Calculated properties

| compound | space group | case | functional | remark | result |
|---|---|---|---|---|---|
| low-cristobalite SiO2 (101) facet terminated by single silanols at 4.9/nm² | - | Mo atom (in C8H19MoN2; bonded to H and 2 N, and to O of the surface) of the adsorbed product of the step O-Mo(NtBu)2(NMe2)* → O-MoH(NtBu)2* + MeN=CH2 (earlier: Mo(NtBu)2(NMe2)2 binds at O-H and loses NMe2 as HNMe2), coverage 0.61 × 10¹⁴ cm⁻² | PBEsol ΔSCF on r²SCAN+rVV10 geometries | its lab check passed, but had no case like this; its calibration, in a metal, may not carry over; the product may have lower forms; less sure for a transition metal in a compound | core-level Mo 3d5/2 binding energy (from the vacuum level of the adsorbate-free surface, calibrated to one measured line) 235.59 eV |
| gas-phase ion-pair formation e⁻ + GaBr3(OMe2) → GaBr2(OMe2)⁺ + Br⁻ + e⁻ | - | - | ωB97M-V//ωB97X-D3(BJ) | not checked against measurements | thermochemical threshold energy at 0 K 6.92 eV |
| bulk Ir | Fm-3m | etch reaction Ir(s) + Hacac(g) → Ir(acac)(g) + 0.5 H2(g) | rev-vdW-DF2//r²SCAN+rVV10 | only r2SCAN+rVV10 has a lab check's verdict | overall reaction energy per atom removed 5.53 eV |
| amorphous multicomponent oxide with In, Ga and Zn cations in a mole ratio of 2:3:1 | - | O atom (bonded to 3 In; 3.34 Å from the defect) at interstitial H (charge -1; as a hydroxyl; nearest metals Zn at 2.4 Å, In at 2.5 Å, In at 2.5 Å, In at 2.6 Å and In at 2.9 Å) | HSE06 on r²SCAN geometries | such values missed their lab check; a learned potential made the glass; metals trap two of the electrons, and in HSE06 such forms are almost never as stable as charge +1; includes a lasting rearrangement of the glass | quadrupole coupling C_Q of ¹⁷O -4.41 MHz |